Task: estimate the hybrid DFT (HSE06) result for fluorite-type tin dioxide.
Answer: calculated direct band gap 3.304 eV and energy difference ΔE with respect to the Fd-3m phase 57.40 meV atom⁻¹
When SnO2 (P42/mnm) is measured, the band gap is 3.54 eV.

Task: estimate the hybrid DFT (HSE06) result for Li6Pb4TaNbN8 in C2.
Answer: calculated direct band gap 2.513 eV and optical transition energy (median) 5.384 eV

Task: estimate the hybrid DFT (HSE06) result for ordered Cd0.6Hg0.4Se in R3m.
Answer: calculated direct band gap 0.583 eV

Task: estimate the DFT (PBEsol) result for CuAl2PSe2 in I-4m2.
Answer: calculated direct band gap 0.919 eV

Task: estimate the hybrid DFT (HSE06) result for thorium disulfide in P4/nmm.
Answer: calculated direct band gap 1.528 eV

Task: estimate the hybrid DFT (HSE06) result for CdZnPbO4 in P2/m.
Answer: calculated direct band gap 1.393 eV and optical transition energy (median) 7.606 eV

Q: What does HSE12 give for Zn4AtI7 in Cm?
A: The calculated direct band gap is 2.665 eV.

Task: estimate the DFT (r2SCAN) result for potassium tetrachloroplumbate(II) in C2/m ((001) biaxial strain, ε = -0.8%).
Answer: calculated direct band gap 4.041 eV

Q: What does GW (G₀W₀@r²SCAN) give for Cd4Zn2S3Te3 in Cm ((001) biaxial strain, ε = +0.5%)?
A: The calculated direct band gap is 1.157 eV.

Q: What does hybrid DFT (HSE06) give for PbSnS2 in Amm2 (+2% (001) biaxial strain, out-of-plane dimension fixed) (remark: doubtful: the k-points may have missed a band edge, or a crossing of bands)?
A: The calculated direct band gap is 1.715 eV.

Q: What does hybrid DFT (HSE06) give for Ba2Mg3Sb2O2 in I4/mmm?
A: The calculated direct band gap is 1.614 eV.

Task: estimate the hybrid DFT (HSE06) result for KAgO2 in C2/m.
Answer: calculated direct band gap 3.041 eV and energy difference ΔE with respect to the Pmmm phase -0.140 meV atom⁻¹